Q: What does r2SCAN+rVV10 give for Ca<sub>2</sub>AcSnN (P4/mmm, no. 123)?
A: The g(E<sub>F</sub>) is 0.026 per eV per atom.

Q: What does DFT (r2SCAN) give for Ca<sub>2</sub>Pd<sub>3</sub>Au (R-3m, no. 166)?
A: The reflectance at 450 nm is 52 %, the reflectance at 550 nm is 57 %, the reflectance at 633 nm is 62 % and the reflectance at 650 nm is 62 %.

Task: estimate the r2SCAN+rVV10 result for CsNbS<sub>6</sub> (Cc, no. 9).
Answer: hole mass 16° off the c-axis 3.8 m_0, hole effective mass m<sub>h</sub>* at 16° from the (100) normal 9.1 m_0 and hole effective mass along b 16 m_0

Task: estimate the DFT (r2SCAN) result for Y<sub>2</sub>PtCu<sub>3</sub>Al<sub>4</sub> (P-4m2, no. 115).
Answer: reflectance at 450 nm 42 %, reflectance at 550 nm 55 %, reflectance at 633 nm 68 % and reflectance at 650 nm 69 %

Q: What does r2SCAN shifted to the HSE06 gap give for PbP<sub>6</sub>N<sub>12</sub>H<sub>4</sub> (Fmm2, no. 42)?
A: The index of refraction for a-polarized light (589 nm) is 2.02, the refractive index n<sub>b</sub> at 589 nm is 2.04 and the index of refraction for c-polarized light (589 nm) is 2.03.

Task: estimate the hybrid DFT (HSE06) result for K<sub>2</sub>B<sub>4</sub>O<sub>7</sub> (P-1, no. 2).
Answer: calculated direct band gap 6.70 eV and calculated electronic band gap E<sub>g</sub> with SOC included 6.64 eV

Q: What does DFT (r2SCAN) give for Hf<sub>2</sub>TiNi<sub>9</sub> (P4/mmm, no. 123)?
A: The imaginary part of the dielectric constant due to interband transitions at 0.5 eV is 9.2, the imaginary part of the dielectric constant due to interband transitions at 0.75 eV is 8.2, the imaginary part of the dielectric constant due to interband transitions at 1 eV is 15, the imaginary part of the dielectric constant due to interband transitions at 1.25 eV is 30, the imaginary part of the dielectric constant due to interband transitions at 1.5 eV is 43 and the imaginary part of the dielectric constant due to interband transitions at 2 eV is 52.

Task: estimate the r2SCAN+rVV10 result for PuBr2Cl5 (C2/m).
Answer: magnetic moment 0.00 μB/atom